DFT results

We ran DFT-r2SCAN on B19 MoIr (space group Pmma) and found that its formation energy per atom is -0.3 eV atom⁻¹. We ran r2SCANh on KRhO2 (space group R-3m) and found that its formation energy per atom is -1.3 eV atom⁻¹. When LiMoCrAl5 (space group P4/mmm) is calculated with DFT-PBEsol, the formation energy per atom is -0.1 eV atom⁻¹. We ran DFT-r2SCAN on W2B7 (space group P-3m1) and found that its formation energy per atom is -0.3 eV atom⁻¹. We ran DFT-HSE06 on PbSiO4 (space group I4_1/amd) and found that its formation energy per atom is -1.7 eV atom⁻¹. When Na2CuSbBr6 (space group R3) is calculated with r2SCAN+rVV10, the formation energy per atom is -1.0 eV atom⁻¹. When Li2PtCd (space group F-43m) is calculated with DFT-r2SCAN, the formation energy per atom is -0.5 eV atom⁻¹. When CuAlBr4 (space group P-42c) is calculated with HSE06+D3, the formation energy per atom is -1.0 eV atom⁻¹. When ZnNBr2 (space group P2/m) is calculated with r2SCAN+D4, the formation energy per atom is -0.6 eV atom⁻¹. When CaB2C2 (space group Pbcn) is calculated with DFT-r2SCAN, the formation energy per atom is -0.4 eV atom⁻¹. When Tc2OsC (space group P-6m2) is calculated with DFT-r2SCAN, the formation energy per atom is -0.1 eV atom⁻¹. We ran r2SCAN+D4 on BSeBr (space group Cc) and found that its formation energy per atom is -0.3 eV atom⁻¹. We ran DFT-r2SCAN on Sr2ScTaO6 (space group C2/m) and found that its formation energy per atom is -3.5 eV atom⁻¹. When LaBi3S6 (space group Pmn2_1) is calculated with r2SCAN+rVV10, the formation energy per atom is -1.0 eV atom⁻¹. We ran DFT-r2SCAN on Ga2SiO5 (space group Cmc2_1) and found that its formation energy per atom is -2.3 eV atom⁻¹. In experiments on AgI (F-43m), the formation enthalpy is -14.91 kcal/mol (zinc blende (γ)). When γ-silver iodide is calculated with r2SCAN+rVV10, the formation energy per atom is -0.2 eV atom⁻¹. When MoSe2 (P63/mmc) is measured, the formation enthalpy is -234.4 kJ/mol, or -0.8098 eV/atom (298 K, fluorine combustion calorimetry). When 2H-MoSe2 (space group P63/mmc) is calculated with r2SCAN+rVV10, the formation energy per atom is -0.8 eV atom⁻¹. We ran r2SCAN+rVV10 on Ba2CdTeO6 (space group Fm-3m) and found that its formation energy per atom is -2.3 eV atom⁻¹. When TbTl (space group Cmcm) is calculated with DFT-r2SCAN, the formation energy per atom is -0.5 eV atom⁻¹. When K2TaNbO6 (space group R3m) is calculated with DFT-PBEsol, the formation energy per atom is -2.7 eV atom⁻¹. We ran DFT-PBEsol on Ti4GaN2H (space group P3m1) and found that its formation energy per atom is -1.3 eV atom⁻¹. We ran DFT-r2SCAN on BaGaSnH (space group P3m1) and found that its formation energy per atom is -0.6 eV atom⁻¹. We ran DFT-r2SCAN on LiMg2AlS4 (space group I-4) and found that its formation energy per atom is -1.6 eV atom⁻¹. We ran DFT-r2SCAN on MgCu4P2 (space group P42/mnm) and found that its formation energy per atom is -0.3 eV atom⁻¹. When cesium tantalate (space group P4mm) is calculated with DFT-HSE06, the formation energy per atom is -2.6 eV atom⁻¹. When Bi2Po2Te (space group P-3m1) is calculated with rev-vdW-DF2, the formation energy per atom is -0.2 eV atom⁻¹. When Cs2GeV2O8 (space group P-3) is calculated with r2SCAN+rVV10, the formation energy per atom is -2.4 eV atom⁻¹. We ran DFT-r2SCAN on NbTeSe (space group P3m1) and found that its formation energy per atom is -0.7 eV atom⁻¹. When Sc2TcAl (space group P4/mmm) is calculated with DFT-r2SCAN, the formation energy per atom is -0.4 eV atom⁻¹. We ran DFT-r2SCAN on Ta3B2S2 (space group P-6m2) and found that its formation energy per atom is -0.8 eV atom⁻¹. When NbMoSe (space group P4/nmm) is calculated with r2SCAN+D4, the formation energy per atom is -0.3 eV atom⁻¹. We ran r2SCAN+rVV10 on BaGe2Se5 (space group Fd-3m) and found that its formation energy per atom is -0.9 eV atom⁻¹.